At the r²SCAN+D4 level, Mo2Se6W (space group P3m1) shows a theoretical energy band gap of 1.07 eV.

At the DFT-HSE06 level, anti-ReO3 copper(I) nitride shows a theoretical energy band gap of 0.87 eV. In the lab, it shows an optical gap of 1.92 eV (anti-ReO3, UV-vis absorption).

At the DFT-r2SCAN level, BaAlF5 (space group P212121) shows a theoretical energy band gap of 8.70 eV.

At the DFT-r2SCAN level, LuPtSn (space group F-43m) shows a theoretical energy band gap of 0.00 eV.

At the DFT-HSE06 level, TlAlSe2 (space group I4/mcm) shows a theoretical energy band gap of 1.07 eV.

At the DFT-HSE06 level, Be2CuInTe4 (space group I-4) shows a theoretical energy band gap of 1.68 eV.

According to DFT-HSE06, HfMg6O8 (space group Fm-3m) has a theoretical energy band gap of 6.19 eV.

At the DD-r²SCANH with spin-orbit coupling level, PtSSn (space group Pca2_1) shows a theoretical energy band gap of 1.00 eV.